First-principles data

Within r²SCAN+rVV10//rev-vdW-DF2, the reaction Ir(cod)(Cp)* → Ir(Cp)* + cod* on Ir(211) precovered with 7.7 CO per nm² (1.82 nm² cell, cod: 1,5-cyclooctadiene) (remark: the same calculation in rev-vdW-DF2 missed its lab check on clean surfaces' barriers; the barrier may be too high, as the path starts above the reactants' lowest state; no saddle was found on the path) is found to have an activation energy along the proposed path, from the adsorbed reactant of 5.97 eV and a maximum energy along the proposed reaction path, relative to the gas-phase reactant of 3.90 eV.

bond cleavage in adsorbed SiCl<sub>2</sub>N(CH<sub>3</sub>)<sub>2</sub> yielding SiClN(CH<sub>3</sub>)<sub>2</sub>* + Cl* on the Mo/Si termination of tetragonal MoSi<sub>2</sub>(110) was studied in optB88-vdW//rev-vdW-DF2 (remark: the same calculation in rev-vdW-DF2 missed its lab check; no saddle was found on the path), where its activation energy along the proposed path, from the adsorbed reactant equals 0.15 eV.